## Al<sub>2</sub>CS (P3m1), (11-20) biaxial strain, ε = -1.6%
DFT-PBEsol results
remark: doubtful: the k-points may have missed a band edge, or a crossing of bands
m<sub>e</sub>*: 0.36 mₑ

## InGa<sub>2</sub>AlSb<sub>4</sub> (R3m), [11-20] axis strained uniaxially by -3%
DFT (LDA) results
strain energy: 6.778 meV per atom
applied uniaxial stress (σ > 0 for tension): -2.525 GPa

## AlB2-type yttrium diboride, [11-20] axis strained uniaxially by -1%
DFT-PBEsol results
remark: without LO-TO splitting
highest Γ-point phonon frequency: 630 1/cm

## NaMgAs (P4/nmm), [001] axis strained uniaxially by -0.75%
DFT-PBE results
remark: doubtful
orientationally averaged electronic relative permittivity ε<sub>r</sub>,∞: 8.466

## V<sub>6</sub>SnGe (Pm-3), (001) biaxial strain, ε = -3%
SevenNet-0 (machine-learned potential) results
mean atomic volume: 14.0 Å^3/atom

## NiRu (P4/mmm)
DFT-PBE results
C<sub>33</sub>: 325.0 GPa
C<sub>44</sub>: 172.8 GPa
VRH Poisson's ratio: 0.301
longitudinal acoustic velocity (polycrystalline average): 6.229 km/s
polycrystalline transverse sound velocity: 3.326 km/s
Debye temperature (elastic): 477.8 K

## Au2GaAl3 (Pmmm)
DFT-PBE results
calculated density: 7.776 g cm⁻³
avg. NN distance r<sub>NN</sub>: 2.697 Å
lattice constant a: 3.640 Å
b-axis length: 4.038 Å
c lattice constant: 7.913 Å
mean bond length between the Au site and its 8 nearest neighbours: 2.703 Å

## GeSiO4 (P21/c), +0.5% uniaxial strain along [010]
rigid-ion Morse (force field) results
strain energy: 0.222 meV per atom
applied uniaxial stress (σ > 0 for tension): 1.599 GPa

## HfZrAs2P2 (Pm)
SCAN results
remark: doubtful: it includes the strain energy of another functional's geometry
formation energy: -0.94 eV per atom

## BeGeP<sub>2</sub> (R3m)
MACE-MPA-0 (machine-learned potential) results
formation energy: -0.24 eV per atom

## Au<sub>2</sub>Cu<sub>2</sub>InBi (I4mm)
DFT (LDA) results
N(E) within ~0.2 eV of E<sub>F</sub>: 0.341 states/eV per atom

## Cd<sub>6</sub>SSe<sub>2</sub>Te<sub>3</sub> (Cm), (001) biaxial strain, ε = -0.75%
DFT-PBEsol results
theoretical minimum vertical band gap: 0.168 eV

## In<sub>3</sub>AlAs<sub>3</sub>Bi (Amm2)
DFT-PBEsol results
mean atomic volume: 29.0 Å^3/atom

## Fe3Co2 (I4/mmm)
DFT-PBEsol results
formation energy: -0.02 eV per atom

## beta-mercury sulfide (F-43m), lattice fixed to that of CdS
DFT-PBE results
B<sub>0</sub>: 59 GPa
experiment: unstrained HgS (cinnabar, P3121): bulk modulus 19.4 GPa (diamond-anvil powder XRD)

## W<sub>3</sub>MoS<sub>4</sub>Se<sub>4</sub> (Pm), uniaxial [010] strain of +1.5%, laterally clamped
HSE06@PBE results
theoretical band gap: 1.19 eV